DFT results

## SnZrSe4 (space group I-4), on the lattice of SnGeSe4
r2SCAN meta-GGA results
mean nearest-neighbor separation: 2.537 angstrom
average nearest-neighbor distance at the 4-coordinate Zr site: 2.543 angstrom

## Li2BaSe2 (space group I4/mmm, No. 139), on the lattice of Li2BaTe2
HSE06 hybrid DFT results
mean nearest-neighbor separation: 2.933 angstrom
average nearest-neighbor distance at the 4-coordinate Se site: 2.737 angstrom

## GaPbO3 (space group P-31m, No. 162), on the lattice of AlPbO3
r2SCAN meta-GGA results
mean nearest-neighbor separation: 1.969 angstrom
average nearest-neighbor distance at the 6-coordinate Ga site: 1.945 angstrom

## Ni2PdSn (space group I4/mmm, No. 139), on the lattice of Ni2AuSn
r2SCAN meta-GGA results
mean nearest-neighbor separation: 2.676 angstrom
average nearest-neighbor distance at the 13-coordinate Pd site: 2.791 angstrom